Calculated properties

At the r²SCAN level, a (100) surface slab of ordered Sc₀.₂In₀.₈N (about 7 Å thick ({310} on the underlying cubic axes), with Y for the outermost In) shows an ionization potential (IP) of 3.45 eV. At the HSE06 level, the (110) surface of SrCaO2 in P4/mmm (7.4 Å film) shows an ionization potential (IP) of 4.48 eV. According to LDA, SnZnCu₂SeTe₃ (010) in Cm (4.2 Å film) has an ionization potential (IP) of 5.40 eV. At the TASK level, a 2D slab of Al₂Se₅ in C2/m (4 layers) shows an ionization potential (IP) of 5.51 eV. At the r²SCAN level, the (100) surface plane of Cs₂UO₄ (cesium uranate) in I4/mmm (10.9 Å film) shows an ionization potential (IP) of 3.46 eV. At the HSE12 level, the (100) surface of CuIrS2 in P21/m (11.8 Å film) shows an ionization potential (IP) of 6.08 eV. According to GGA-PBEsol, ordered In₀.₂Ga₀.₈P₀.₈As₀.₂ (010) in Cm (5.9 Å film) has an ionization potential (IP) of 5.30 eV. According to HSE06, the (001) surface plane of BiInO₃ (bismuth indate) in Pnma (11.2 Å film) has an ionization potential (IP) of 5.68 eV. According to r²SCAN+D3(BJ)-ATM, the (010) surface of La5PAs4 in Immm (12.2 Å film) has an ionization potential (IP) of 3.79 eV. At the TASK level, a (100) film of CsHSe (about 10 Å thick (on the ordered crystal's own axes), with Rb for the outermost Cs) shows an ionization potential (IP) of 4.33 eV. According to r²SCAN+rVV10, CrRbCl₃ (100) in C2/c (12.0 Å film) (remark: not the ground state) has an ionization potential (IP) of 3.85 eV. At the r²SCAN level, Sr₆GeN₂ (010) in C2/m (7.9 Å film) (remark: doubtful: the k-points may have missed a band edge, or a crossing of bands) shows an ionization potential (IP) of 2.49 eV. According to HISS+SOC, HfCu₂Tl₂Se₄ (010) in C2/m (5.8 Å film) has an ionization potential (IP) of 5.20 eV. According to GGA-PBEsol, the (100) surface of MgCd4Se5 in I-4 (14.4 Å film) has an ionization potential (IP) of 5.61 eV. According to vdW-DF-C09, a (112̄0) surface slab of RbBS₂ (about 8 Å thick) has an ionization potential (IP) of 3.86 eV. At the HSE06 level, ordered In₀.₂Al₀.₈P₀.₄As₀.₆ (010) in Cm (8.0 Å film) shows an ionization potential (IP) of 5.94 eV. At the SCAN+rVV10 level, the (11-20) surface of Ga4AlN2P3 in R3m (3.6 Å film) shows an ionization potential (IP) of 6.00 eV. According to LAK, Al₂InP₂Sb (100) in I4̄m2 (6.2 Å film) has an ionization potential (IP) of 5.07 eV. According to GGA-PBEsol, Zn₂MgS₂Te (100) in Imm2 (10.0 Å film) has an ionization potential (IP) of 5.23 eV. At the HSE12+SOC level, Fr₅HF₄ (100) in I4/m (9.7 Å film) shows an ionization potential (IP) of 3.70 eV. According to HSE06, Bi₂Zn₂Ba (101̄1) in P3̄m1 (7.2 Å film) has an ionization potential (IP) of 3.90 eV. At the LDA level, a 2D slab of CdI2-type hafnium diselenide (4 layers) shows an ionization potential (IP) of 5.72 eV. At the GGA-PBEsol level, ZnBaGe (112̄0) in P6₃/mmc (4.4 Å film) shows an ionization potential (IP) of 2.82 eV. At the HSE12s level, Zn₂MgTe₃ (010) in Cc (13.2 Å film) shows an ionization potential (IP) of 5.91 eV. According to HSE06, a (112̄0) surface slab of BiTlNaRb (about 11 Å thick (on the ordered crystal's own axes), with Li for the outermost Na) has an ionization potential (IP) of 3.25 eV. At the LDA level, beta-magnesium silicide (311) (22.9 Å film) shows an ionization potential (IP) of 3.90 eV. At the r²SCAN level, the (0001) surface plane of CaZrO₃ (calcium zirconate) in R3̄ (10.1 Å film) shows an ionization potential (IP) of 4.42 eV. According to r²SCAN, CoSrGe₂O₆ (001) in C2/c (5.3 Å film) has an ionization potential (IP) of 5.13 eV. According to HSE03, Ge₉C (010) in Cm (7.7 Å film) has an ionization potential (IP) of 4.82 eV. According to rVV10, a 2D slab of alpha-zirconium nitride chloride in Pmmn (3 layers) has an ionization potential (IP) of 6.62 eV. At the HSE06 level, Te replacing S (TeS) (site 3 of 7) in a sheet of ordered WS₁.₄Se₀.₆ (1 in 14) (remark: doubtful) shows an ionization potential (IP) of 5.76 eV. According to PBEsol+D3(BJ), TlNa₂PO₄ (100) in I4̄2m (14.1 Å film) has an ionization potential (IP) of 5.36 eV.